- Fr₂MoAgBr₆ (#225), Cs_Fr, 1 out of 8: OFR2 (remark: doubtful: it includes the strain energy of another functional's geometry) substitution energy -0.12 eV
- L12 AuCu3 (Pm-3m), Ni substituting for Au, 1 in 8: N12 (remark: doubtful) substitution energy 0.25 eV
- Sc4RuAg (P4/mmm), Os substituting for Ru, 1 in 4: PET-MAD-S 1.6 (machine-learned potential) substitution energy 0.22 eV
- Ba₂Mg₄In₃Ga (#21), Au_In (4-fold site), 1 out of 9: MS-PBEl (remark: doubtful: it includes the strain energy of another functional's geometry) substitution energy -0.89 eV
- BaAg₂SnS₃Se (#1), P_Se, 1 out of 4: r2SCAN+SOC (remark: doubtful: it includes the strain energy of another functional's geometry) substitution energy 1.65 eV
- L12 CrPt3 (Pm-3m), Cu substituting for Cr, 1 in 8: SCAN+rVV10 (remark: doubtful: it includes the strain energy of another functional's geometry) substitution energy 0.88 eV
- La₄Ge₂As (#122), Bi_As, 1 out of 4: r2SCAN substitution energy 1.15 eV
- Li₂Ta₂Se₃S (#156), Cl_Se (site 3 of 3), 1 out of 12: PBEsol substitution energy 1.23 eV